Simulation summary

compound & space group & case & method & remark & result \\
\hline
ordered Hg$_{0.6}$Zn$_{0.4}$S & #160 & - & PET-MAD-S 1.6 (machine-learned potential) & - & elastic constant C44 16.97 GPa; Poisson's ratio (Hill average) 0.360; longitudinal speed of sound in a polycrystal 3.691 km/s; transverse speed of sound in a polycrystal 1.728 km/s; elastic Debye temperature 202.7 K \\
RbKLiP & #186 & - & PET-OMat-S (machine-learned potential) & doubtful: it relaxed to a cell whose proportions differ from the given one's by over 8% & elastic constant C44 5.54 GPa; Poisson's ratio (Hill average) 0.223; longitudinal speed of sound in a polycrystal 3.042 km/s; transverse speed of sound in a polycrystal 1.817 km/s; elastic Debye temperature 185.9 K \\
SrNi$_2$Ga$_2$ & #139 & - & SevenNet-0 (machine-learned potential) & - & elastic constant C44 8.09 GPa; Poisson's ratio (Hill average) 0.397; longitudinal speed of sound in a polycrystal 3.363 km/s; transverse speed of sound in a polycrystal 1.390 km/s; elastic Debye temperature 176.1 K \\
Rb$_2$SiH$_6$ & #225 & - & r²SCAN & - & elastic constant C44 11.29 GPa; Poisson's ratio (Hill average) 0.266; longitudinal speed of sound in a polycrystal 3.625 km/s; transverse speed of sound in a polycrystal 2.047 km/s; elastic Debye temperature 276.2 K \\
Pd8Al & I4/mmm & - & MACE-MPA-0 (machine-learned potential) & - & elastic constant C44 78.51 GPa; Poisson's ratio (Hill average) 0.363; longitudinal speed of sound in a polycrystal 4.471 km/s; transverse speed of sound in a polycrystal 2.071 km/s; elastic Debye temperature 280.3 K \\
Ta3Pt2 & I4/mmm & - & EAM (force field) & doubtful: it relaxed to a cell whose proportions differ from the given one's by over 8% & elastic constant C44 78.90 GPa; Poisson's ratio (Hill average) 0.379; longitudinal speed of sound in a polycrystal 3.810 km/s; transverse speed of sound in a polycrystal 1.683 km/s; elastic Debye temperature 218.5 K \\
ZrPdAg & #107 & - & MACE-MPA-0 (machine-learned potential) & - & elastic constant C44 64.38 GPa; Poisson's ratio (Hill average) 0.341 \\
LiCd$_2$GaS$_4$ & #121 & - & MACE-MPA-0+D3(BJ) (machine-learned potential) & - & elastic constant C44 28.48 GPa; Poisson's ratio (Hill average) 0.338; longitudinal speed of sound in a polycrystal 4.355 km/s; transverse speed of sound in a polycrystal 2.153 km/s; elastic Debye temperature 255.4 K \\
Mg$_3$Pt$_2$Cd$_2$ & #166 & lattice parameters set to Mg$_3$Pt$_2$In$_2$ values & PET-OMat-S (machine-learned potential) & - & elastic constant C44 19.05 GPa; Poisson's ratio (Hill average) 0.414; longitudinal speed of sound in a polycrystal 3.427 km/s; transverse speed of sound in a polycrystal 1.315 km/s; elastic Debye temperature 164.6 K \\
Sc$_4$Ni$_3$In & #166 & lattice parameters set to Sc$_4$Pd$_3$In values & PET-OMat-S (machine-learned potential) & - & elastic constant C44 20.97 GPa; Poisson's ratio (Hill average) 0.344; longitudinal speed of sound in a polycrystal 4.278 km/s; transverse speed of sound in a polycrystal 2.085 km/s; elastic Debye temperature 259.8 K \\
La$_2$InGaC$_2$O$_2$ & #156 & - & SevenNet-0+D3(BJ) (machine-learned potential) & - & elastic constant C44 35.99 GPa; Poisson's ratio (Hill average) 0.354; longitudinal speed of sound in a polycrystal 5.078 km/s; transverse speed of sound in a polycrystal 2.416 km/s; elastic Debye temperature 319.4 K \\
Mg2FeCu3 & R-3m & - & EAM (force field) & not the ground state & elastic constant C44 36.94 GPa; Poisson's ratio (Hill average) 0.336; longitudinal speed of sound in a polycrystal 5.548 km/s; transverse speed of sound in a polycrystal 2.761 km/s; elastic Debye temperature 371.9 K \\
Ta$_7$Pd$_6$ & #166 & - & MACE-MPA-0 (machine-learned potential) & - & elastic constant C44 54.38 GPa; Poisson's ratio (Hill average) 0.349; longitudinal speed of sound in a polycrystal 4.787 km/s; transverse speed of sound in a polycrystal 2.306 km/s; elastic Debye temperature 302.1 K \\
Hf$_5$As$_4$ & #87 & - & PET-OMAD-S (machine-learned potential) & - & elastic constant C44 40.05 GPa; Poisson's ratio (Hill average) 0.316; longitudinal speed of sound in a polycrystal 3.556 km/s; transverse speed of sound in a polycrystal 1.846 km/s; elastic Debye temperature 220.4 K \\
Mo2WGe2 & P4/mbm & - & PET-OMat-S (machine-learned potential) & - & elastic constant C44 108.6 GPa; Poisson's ratio (Hill average) 0.360; longitudinal speed of sound in a polycrystal 5.045 km/s; transverse speed of sound in a polycrystal 2.358 km/s; elastic Debye temperature 317.1 K \\
rhombohedral Ba2AsBr & R-3m, No. 166 & - & SevenNet-l3i5 (machine-learned potential) & - & elastic constant C44 10.24 GPa; Poisson's ratio (Hill average) 0.294; longitudinal speed of sound in a polycrystal 2.520 km/s; transverse speed of sound in a polycrystal 1.360 km/s; elastic Debye temperature 133.1 K \\
FeNbO$_3$ & #167 & - & PET-OMat-S (machine-learned potential) & - & elastic constant C44 53.37 GPa; Poisson's ratio (Hill average) 0.382; longitudinal speed of sound in a polycrystal 6.670 km/s; transverse speed of sound in a polycrystal 2.920 km/s; elastic Debye temperature 429.3 K \\
Ti$_5$Mo & #164 & - & MACE-MPA-0 (machine-learned potential) & doubtful: the cell is unstable against strain in DFT & elastic constant C44 23.18 GPa; Poisson's ratio (Hill average) 0.413; longitudinal speed of sound in a polycrystal 4.945 km/s; transverse speed of sound in a polycrystal 1.904 km/s; elastic Debye temperature 251.9 K \\
InGa2AuP4 & P-42m & - & PET-OMat-S (machine-learned potential) & - & elastic constant C44 33.82 GPa; Poisson's ratio (Hill average) 0.352; longitudinal speed of sound in a polycrystal 4.354 km/s; transverse speed of sound in a polycrystal 2.081 km/s; elastic Debye temperature 247.5 K \\
LiTaRuSi & F-43m & - & r²SCAN & - & elastic constant C44 138.6 GPa; Poisson's ratio (Hill average) 0.287; longitudinal speed of sound in a polycrystal 5.853 km/s; transverse speed of sound in a polycrystal 3.198 km/s; elastic Debye temperature 444.5 K \\
In2Al5P3Sb4 & R3m & - & PET-OMat-S (machine-learned potential) & - & elastic constant C44 24.89 GPa; Poisson's ratio (Hill average) 0.277; Vickers hardness (empirical estimate) 4.155 GPa; longitudinal speed of sound in a polycrystal 4.685 km/s; transverse speed of sound in a polycrystal 2.603 km/s; elastic Debye temperature 285.7 K \\
Hf2Ni3Si4 & P-3m1 & - & MACE-MPA-0 (machine-learned potential) & - & elastic constant C44 36.67 GPa; Poisson's ratio (Hill average) 0.363; longitudinal speed of sound in a polycrystal 5.025 km/s; transverse speed of sound in a polycrystal 2.327 km/s; elastic Debye temperature 314.5 K \\
Cu$_8$In$_3$Sn & #160 & - & PET-MAD-S 1.6 (machine-learned potential) & - & elastic constant C44 32.38 GPa; Poisson's ratio (Hill average) 0.339; longitudinal speed of sound in a polycrystal 4.002 km/s; transverse speed of sound in a polycrystal 1.976 km/s; elastic Debye temperature 269.1 K \\
KSbF$_6$ & #148 & - & SevenNet-l3i5 (machine-learned potential) & - & elastic constant C44 5.54 GPa; Poisson's ratio (Hill average) 0.322; longitudinal speed of sound in a polycrystal 2.460 km/s; transverse speed of sound in a polycrystal 1.260 km/s; elastic Debye temperature 165.0 K \\
Ti$_2$Al$_3$Pt$_3$ & #166 & - & r²SCAN & - & elastic constant C44 62.54 GPa; Poisson's ratio (Hill average) 0.292; longitudinal speed of sound in a polycrystal 5.141 km/s; transverse speed of sound in a polycrystal 2.786 km/s; elastic Debye temperature 373.3 K \\
Co$_3$Pt & #139 & - & MACE-MPA-0 (machine-learned potential) & - & elastic constant C44 138.8 GPa; Poisson's ratio (Hill average) 0.280; longitudinal speed of sound in a polycrystal 5.450 km/s; transverse speed of sound in a polycrystal 3.015 km/s; elastic Debye temperature 433.6 K \\
AuHg$_2$GaTe$_4$ & #121 & - & PET-OMat-S (machine-learned potential) & - & elastic constant C44 22.67 GPa; Poisson's ratio (Hill average) 0.310; longitudinal speed of sound in a polycrystal 2.859 km/s; transverse speed of sound in a polycrystal 1.501 km/s; elastic Debye temperature 154.3 K \\
AgTaO$_3$ & #221 & lattice parameters set to KTaO$_3$ values & r²SCAN & - & elastic constant C44 69.18 GPa; Poisson's ratio (Hill average) 0.293; longitudinal speed of sound in a polycrystal 6.149 km/s; transverse speed of sound in a polycrystal 3.327 km/s; elastic Debye temperature 473.7 K \\
Fe$_2$Co$_3$Al & #164 & - & MACE-MPA-0 (machine-learned potential) & - & elastic constant C44 91.41 GPa; Poisson's ratio (Hill average) 0.288; longitudinal speed of sound in a polycrystal 6.880 km/s; transverse speed of sound in a polycrystal 3.751 km/s; elastic Debye temperature 549.0 K \\
Sc$_4$PdPt$_3$ & #166 & - & MACE-MPA-0 (machine-learned potential) & - & elastic constant C44 34.14 GPa; Poisson's ratio (Hill average) 0.358; longitudinal speed of sound in a polycrystal 4.202 km/s; transverse speed of sound in a polycrystal 1.976 km/s; elastic Debye temperature 252.9 K \\
AgScTe$_2$ & #122 & - & PET-OMat-S (machine-learned potential) & - & elastic constant C44 3.62 GPa; Poisson's ratio (Hill average) 0.458; longitudinal speed of sound in a polycrystal 2.818 km/s; transverse speed of sound in a polycrystal 0.786 km/s; elastic Debye temperature 81.92 K \\
Zn$_7$S$_2$Te$_5$ & #160 & - & MACE-MPA-0 (machine-learned potential) & - & elastic constant C44 17.99 GPa; Poisson's ratio (Hill average) 0.305; longitudinal speed of sound in a polycrystal 3.804 km/s; transverse speed of sound in a polycrystal 2.014 km/s; elastic Debye temperature 223.3 K \\